Relaxed structures from a DFT study of a P vacancy near the interface of Al2O3 on In-terminated InP(001)

They can include metastable forms and reference structures, such as a clean host or a free molecule. Learned potentials proposed many of the starting structures, and made any amorphous part.

A periodic cell (Al116H4In112O196P95, charge +2, net moment 1 μB), relaxed in HSE06:
523
Lattice="11.8136 11.8136 0 -11.8136 11.8136 0 0.3338 0.4991 31.6408" pbc="T T T"
In -5.379 5.616 0.041
O -4.261 10.607 0.013
O 7.538 10.595 0.012
In -11.41 11.942 0.017
In 0.403 11.938 0.025
In -5.396 17.425 0.042
In -2.833 3.036 0.221
In 2.685 3.235 0.219
In -0.243 6.202 0.178
In -2.847 14.836 0.2
In 2.692 15.048 0.219
In -0.232 18.017 0.168
In -5.845 11.864 0.355
In 5.971 11.872 0.355
In -2.991 9.132 0.647
In 8.815 9.123 0.637
In -8.925 9.131 0.951
In 2.889 9.129 0.956
P 4.484 16.471 1.55
P 4.459 4.684 1.552
P -1.525 4.621 1.733
P -4.511 7.418 1.746
P 7.288 7.418 1.748
P -1.298 10.694 1.744
P 10.495 10.695 1.726
P -4.44 13.529 1.695
P 7.377 13.526 1.692
P -1.53 16.429 1.71
P 1.467 1.656 1.809
P 1.376 7.41 1.831
P 1.476 13.469 1.815
P 1.379 19.219 1.834
P -7.309 10.647 2.034
P 4.505 10.65 2.032
In -5.985 15.015 3.113
In 5.881 15.025 3.147
In -0.022 3.153 3.199
In -2.982 6.067 3.247
In 3.046 6.057 3.21
In -0.036 9.085 3.232
In -2.896 12.032 3.153
In 8.926 12.049 3.168
In -0.024 14.979 3.159
In -2.982 17.872 3.207
In 3.101 17.882 3.171
In -0.027 20.931 3.2
In -5.855 8.966 3.287
In 5.948 8.97 3.299
In -8.9 12.113 3.37
In 2.922 12.11 3.382
P -1.492 1.715 4.726
P -4.453 4.604 4.725
P 1.518 4.603 4.674
P -1.476 7.562 4.7
P -4.353 10.53 4.674
P 7.456 10.531 4.67
P -1.456 13.533 4.732
P -7.33 13.557 4.746
P 4.491 13.555 4.745
P 1.551 16.394 4.653
P -4.498 16.459 4.7
P -1.513 19.398 4.684
P -7.391 7.572 4.761
P 4.407 7.577 4.758
P -10.339 10.52 4.755
P 1.476 10.523 4.758
In 0.297 18.176 5.901
In -3.213 14.762 5.998
In 0.044 6.102 6.149
In -5.882 11.977 6.143
In -0.005 0.231 6.178
In -2.953 3.166 6.208
In 2.96 3.174 6.209
In -5.869 6.109 6.202
In 5.884 6.115 6.227
In -2.921 9.049 6.18
In -8.826 9.1 6.214
In 2.954 9.071 6.232
In 8.889 9.098 6.204
In -0.014 11.996 6.201
In 5.97 12.011 6.16
In 3.019 15.001 6.224
P 1.505 13.494 7.648
P 1.49 1.685 7.671
P -1.445 4.647 7.653
P 4.428 4.642 7.698
P -4.403 7.6 7.674
P 1.486 7.579 7.68
P 7.414 7.591 7.655
P -1.458 10.521 7.681
P 4.476 10.55 7.658
P -7.347 10.556 7.687
P 10.356 10.561 7.677
P -4.446 13.454 7.73
P 7.409 13.483 7.686
P 4.477 16.458 7.699
P 1.51 19.417 7.713
In 0.019 3.172 9.145
In -2.904 6.128 9.136
In -8.844 12.038 9.15
In 2.963 6.124 9.167
In -5.872 9.069 9.157
In 0.022 9.053 9.161
In 5.933 9.077 9.164
In -2.915 11.976 9.16
In 3.008 12.008 9.159
In 8.892 12.032 9.171
In -5.919 14.992 9.168
In 5.958 14.974 9.166
In 3.023 17.928 9.152
In -2.959 17.973 9.184
In 0 20.916 9.156
In 0.224 14.783 9.38
P -4.382 4.663 10.62
P 1.479 4.664 10.632
P -1.442 7.587 10.646
P 4.471 7.578 10.63
P -4.403 10.541 10.646
P 7.419 10.542 10.633
P 1.488 10.559 10.621
P -7.371 13.51 10.638
P 4.457 13.515 10.629
P 10.379 13.502 10.639
P -4.392 16.452 10.619
P -1.426 19.394 10.634
P 4.473 19.398 10.64
P 1.486 22.374 10.625
P -1.474 13.473 10.669
P 1.507 16.516 10.655
In 2.96 3.196 12.09
In 5.963 6.14 12.141
In 2.956 9.049 12.065
In -2.923 9.053 12.115
In 8.882 9.063 12.114
In 11.839 12.031 12.149
In -5.855 12.063 12.101
In 5.969 12.059 12.102
In -2.907 15.025 12.126
In 3 14.996 12.115
In 8.921 15.015 12.092
In 5.981 17.944 12.133
In 2.951 20.868 12.064
In 0.03 6.127 12.154
In 0.042 11.994 12.18
In 0.018 17.952 12.185
P -7.367 10.534 13.474
P 4.449 10.534 13.47
P 1.484 1.762 13.585
P -1.432 4.635 13.628
P 4.468 4.637 13.57
P -4.338 7.573 13.64
P 1.503 7.628 13.619
P 7.478 7.569 13.635
P -1.489 10.531 13.616
P 10.335 10.534 13.6
P -4.375 13.56 13.567
P 1.486 13.577 13.585
P 7.446 13.565 13.557
P -1.432 16.448 13.642
P 4.476 16.463 13.581
P 1.505 19.446 13.626
In 3.025 12.048 14.919
In -8.795 12.053 14.916
In 2.993 6.108 15.041
In -5.84 9.163 14.966
In 5.974 9.163 14.966
In -0.051 9.027 15.122
In -2.915 12.094 15.07
In 8.899 12.092 15.056
In -5.886 14.985 15.073
In 5.939 14.98 15.071
In 2.993 17.923 15.051
In -0.056 20.852 15.122
In 0.018 3.188 15.167
In -2.87 6.068 15.17
In 0.023 14.998 15.181
In -2.877 17.887 15.182
P 4.593 7.581 16.432
P 1.394 10.743 16.378
P -7.179 13.275 16.448
P 4.636 13.277 16.448
P 4.593 19.396 16.437
P 1.393 22.558 16.38
P -4.552 10.76 16.468
P 7.264 10.761 16.463
P 1.555 4.69 16.585
P -1.423 13.456 16.641
P 10.39 13.455 16.633
P -4.406 16.391 16.635
P 7.413 16.391 16.633
P 1.554 16.506 16.592
P -1.333 7.449 16.731
P -1.332 19.266 16.732
In 2.947 9.107 17.447
In 2.947 20.922 17.447
In -3.013 9.112 17.549
In 8.799 9.115 17.549
In -8.774 14.742 17.656
In 3.041 14.741 17.657
In -5.506 6.439 17.968
In 6.303 6.442 17.968
In 8.82 14.785 18.15
In 0.303 0.452 18.183
In 0.309 12.261 18.185
In -2.995 14.789 18.155
O 1.471 7.947 18.365
O 1.47 19.762 18.366
In 0.461 6.162 18.453
In -5.776 12.154 18.471
In 6.038 12.152 18.471
In 0.457 17.979 18.46
O -4.538 8.112 18.606
O 7.275 8.113 18.606
O 1.492 2.038 18.777
O 1.493 13.851 18.777
O -4.05 13.206 19.142
O 7.763 13.205 19.141
O -7.397 15.126 19.153
O 4.417 15.127 19.154
H -2.216 4.045 19.256
O -9.137 10.127 19.303
O 2.675 10.126 19.301
H -2.217 15.866 19.258
O -3.194 10.217 19.367
O 8.619 10.218 19.367
O 3.371 5.993 19.672
O -7.511 12.488 19.747
O 4.302 12.488 19.747
O 3.37 17.806 19.673
Al 1.296 8.989 19.756
O -6.185 10.257 19.814
O 5.627 10.257 19.813
Al 1.296 20.806 19.756
O 0.682 4.604 19.903
Al -4.687 9.293 19.933
Al 7.126 9.293 19.933
O 0.681 16.417 19.904
Al 4.574 4.813 20.001
O -0.406 9.347 20.018
Al 4.575 16.627 20.002
O -5.762 17.63 19.963
O 6.052 17.63 19.963
O -0.406 21.16 20.019
O -0.306 11.793 20.092
O 11.506 11.793 20.091
Al 1.1 2.923 20.239
Al 1.1 14.737 20.24
Al -1.729 10.653 20.342
Al 10.084 10.654 20.342
Al -7.854 10.84 20.32
Al 3.958 10.84 20.319
O -0.113 6.948 20.632
O -0.116 18.759 20.632
Al -7.461 14.039 20.742
Al 4.353 14.039 20.742
O -0.429 2.47 20.995
Al -3.869 13.222 20.957
Al 7.944 13.222 20.956
O -0.429 14.284 20.995
Al 3.065 6.804 21.145
O 2.247 8.322 21.103
O -5.586 13.976 21.116
O 6.228 13.977 21.117
Al 3.065 18.618 21.145
O 2.245 20.135 21.103
O 2.574 2.938 21.229
O 2.574 14.752 21.229
O -2.31 12.257 21.341
O 9.503 12.258 21.341
Al 0.421 5.499 21.392
O -4.679 8.227 21.398
O 7.134 8.227 21.398
Al 0.421 17.312 21.393
Al -5.636 6.705 21.533
Al 6.177 6.705 21.533
Al -0.874 8.338 21.515
Al -0.875 20.151 21.515
O -2.275 9.55 21.634
O -7.075 15.818 21.583
O 4.738 15.818 21.583
O -2.276 21.363 21.634
O -3.305 14.87 21.679
O 8.509 14.87 21.679
Al -0.475 12.62 21.807
Al 11.338 12.62 21.807
O -8.661 10.649 21.979
O 3.153 10.65 21.978
Al -1.581 3.256 22.123
O 2.085 5.648 22.129
O 4.521 6.919 22.141
O -4.534 11.945 22.136
O 7.279 11.946 22.136
Al -1.581 15.069 22.124
Al -5.146 15.476 22.109
Al 6.669 15.477 22.109
O 2.085 17.462 22.129
O 4.521 18.733 22.141
O -7.566 12.976 22.331
O 4.248 12.977 22.332
O -0.911 4.883 22.395
O -0.912 16.696 22.395
O -10.606 12.717 22.542
O 1.207 12.718 22.542
O -4.904 17.244 22.538
O 6.909 17.244 22.539
Al 3.038 4.078 22.596
O -1.985 7.382 22.648
Al 2.134 9.259 22.621
Al 3.039 15.892 22.596
O -1.985 19.195 22.649
Al 2.134 21.073 22.621
Al -3.376 8.564 22.705
Al 8.437 8.564 22.705
O 0.319 9.052 22.687
O 0.319 20.865 22.688
Al -5.887 12.884 22.789
Al 5.926 12.885 22.788
Al -2.894 11.499 23.016
Al 8.919 11.5 23.016
Al -8.993 12.138 22.989
Al 2.821 12.139 22.989
O -1.001 11.459 23.219
O 10.812 11.459 23.218
O -0.878 2.281 23.43
O -0.878 14.096 23.431
Al -1.572 6.015 23.647
O -5.334 14.483 23.556
O 6.479 14.483 23.556
Al -1.572 17.829 23.648
O 1.575 3.726 23.766
O 4.124 4.779 23.849
O 2.863 8.113 23.787
O 1.576 15.54 23.767
O 4.125 16.593 23.849
O 2.863 19.926 23.787
O -3.314 9.968 23.89
O 8.499 9.968 23.89
Al 0.995 2.037 23.952
Al 3.786 6.579 23.952
Al -0.065 10.223 23.98
Al 0.995 13.851 23.952
Al 3.788 18.393 23.952
Al -0.065 22.036 23.98
O -4.251 7.692 24.057
O 7.562 7.692 24.057
Al -4.533 5.977 24.22
O 1.767 10.346 24.223
O -3.037 12.912 24.163
O 8.776 12.912 24.163
Al -4.533 17.789 24.219
O 1.767 22.159 24.222
O -2.883 5.166 24.439
O -2.883 16.978 24.438
O -9.071 13.08 24.521
O 2.742 13.081 24.521
O -0.107 6.362 24.59
O -5.719 12.249 24.556
O 6.093 12.25 24.555
O -0.106 18.175 24.59
Al -4.538 13.547 24.79
Al 7.275 13.547 24.79
Al 1.154 5.094 24.877
O 5.232 6.814 24.939
Al 1.156 16.908 24.878
O 5.235 18.628 24.94
Al -1.572 13.437 25.096
Al 10.241 13.436 25.096
Al 2.387 8.997 25.245
Al 2.387 20.811 25.244
Al -3.663 8.945 25.333
Al 8.15 8.945 25.332
O 0.207 1.43 25.413
O 2.6 5.929 25.396
O -0.834 9.556 25.414
O 0.208 13.245 25.414
Al -6.818 16.528 25.398
Al 4.997 16.527 25.398
O -5.052 16.599 25.418
O 6.763 16.599 25.419
O 2.602 17.741 25.398
O -0.835 21.369 25.413
O 6.328 9.583 25.649
O -5.485 9.583 25.651
O -2.38 7.564 25.775
O -2.38 19.377 25.773
Al -3.338 4.104 25.901
Al -0.447 7.771 25.88
Al -3.339 15.917 25.9
Al -0.446 19.585 25.877
O -1.653 3.302 25.96
Al -5.826 11.274 26.02
Al 5.986 11.274 26.018
Al -8.194 13.319 26.042
Al 3.62 13.319 26.042
O -1.652 15.117 25.963
Al -6.425 8.163 26.1
Al 5.387 8.163 26.098
O -7.29 14.906 26.121
O 4.524 14.906 26.122
O -4.055 14.294 26.257
O 7.758 14.293 26.258
O 1.248 8.328 26.374
O -8.092 8.81 26.356
O 3.722 8.81 26.357
O 1.248 20.139 26.373
O 0.995 4.308 26.471
O -2.121 12.256 26.497
O 9.691 12.253 26.495
O 0.996 16.122 26.473
O -7.314 11.911 26.711
O 4.498 11.91 26.71
O -3.203 9.681 26.947
O 8.611 9.679 26.947
Al -1.54 10.501 26.896
Al 10.273 10.5 26.897
Al 0.691 1.006 27.016
Al 0.692 12.82 27.016
Al 2.606 5.128 27.133
O 4.498 5.42 27.078
Al 2.61 16.941 27.133
O 4.501 17.231 27.079
Al -0.454 3.596 27.24
O -0.678 6.525 27.189
Al -2.435 6.59 27.239
O 0.229 11.193 27.239
Al -0.453 15.41 27.242
O -0.679 18.337 27.187
Al -2.435 18.404 27.235
O 0.229 23.005 27.237
O -5.225 7.524 27.328
O 6.586 7.525 27.328
O -9.49 13.342 27.29
O 2.324 13.344 27.29
O -3.141 5.005 27.445
O -4.969 12.076 27.383
O 6.843 12.075 27.381
O -3.145 16.82 27.443
Al -3.446 13.035 27.58
Al 8.367 13.031 27.578
Al 2.612 8.153 27.757
Al 2.613 19.966 27.756
Al -7.031 15.546 27.88
Al 4.786 15.545 27.881
O -0.355 2.005 28.059
O 1.981 6.476 28.117
O -0.352 13.819 28.061
O 1.985 18.289 28.115
Al 5.574 6.367 28.319
Al -3.987 8.759 28.327
Al 7.826 8.757 28.327
Al 5.579 18.178 28.319
O 3.04 3.867 28.38
O -0.928 9.365 28.393
O 3.043 15.681 28.382
O -0.93 21.179 28.395
Al 0.331 6.124 28.539
O 4.23 7.708 28.531
Al -6.508 12.313 28.482
Al 5.305 12.312 28.481
Al 0.333 17.938 28.534
O 4.232 19.521 28.528
O -6.99 13.987 28.602
O 4.824 13.986 28.602
O 6.201 16.448 28.626
O -5.619 16.452 28.626
O -2.868 7.38 28.702
O -3.14 14.443 28.748
O 8.686 14.439 28.745
O -2.867 19.191 28.7
O -0.166 4.443 28.817
O 2.003 9.585 28.841
Al 0.394 10.408 28.78
O -0.165 16.258 28.82
O 2.002 21.398 28.837
Al 0.392 22.224 28.78
Al -8.809 13.824 28.915
Al 3.006 13.823 28.916
Al -3.901 16.015 28.908
Al 7.921 16.01 28.911
O -5.374 9.714 28.991
O 6.441 9.714 28.991
O -2.774 12.03 29.032
O 9.035 12.026 29.032
O -8.178 12.019 29.284
O 3.633 12.019 29.283
Al -1.371 13.067 29.381
Al 10.432 13.077 29.38
Al -1.646 8.32 29.696
Al -6.555 8.597 29.657
Al 5.258 8.6 29.658
Al -1.647 20.129 29.694
O -0.21 7.096 29.816
O -0.197 18.919 29.809
O -3.099 9.464 29.857
O 8.716 9.461 29.859
Al -8.794 10.567 29.936
Al 3.02 10.569 29.94
Al -4.051 10.999 29.859
Al 7.758 10.996 29.858
O -0.148 11.749 29.87
O -0.153 23.567 29.867
O -5.744 7.051 30.006
O 6.071 7.054 30.005
O -5.479 12.157 29.956
O 6.333 12.157 29.954
O 1.694 2.183 30.138
O 1.695 13.996 30.141
Al 0.484 3.476 30.169
Al 0.486 15.289 30.17
O -3.714 4.751 30.638
O -3.722 16.566 30.637
O -0.983 2.479 30.735
O -7.627 9.465 30.699
O 4.189 9.468 30.701
O -0.983 14.291 30.733
H -7.569 14.784 30.88
H 4.243 14.776 30.878
O 1.219 4.705 31.216
O 1.219 16.518 31.222
O -9.746 10.872 31.377
O 2.073 10.879 31.382
O -1.353 8.306 31.479
O -1.37 20.09 31.482
